DFT results

Compound; System; Theory; Remark; out-of-plane polar offset Δz(cation–anion) at cation plane 1 [Å]; out-of-plane polar offset Δz(cation–anion) at cation plane 2 [Å]; out-of-plane polar offset Δz(cation–anion) at cation plane 3 [Å]; out-of-plane polar offset Δz(cation–anion) at cation plane 4 [Å]; out-of-plane polar offset Δz(cation–anion) at cation plane 5 [Å]; out-of-plane polar offset Δz(cation–anion) at cation plane 6 [Å]
a shorted capacitor of tetragonal (P4mm) KNbO3 (001) between VN(001) electrodes; 16 cation planes thick, ending in NbO2 below and KO above, rock-salt VN strained to fit the film, started as one domain, polarized away from the top interface, planes counted from the interface that the polarization points away from; r2SCAN+rVV10; not checked against measurements; 0.50; 0.26; 0.17; 0.21; 0.12; 0.18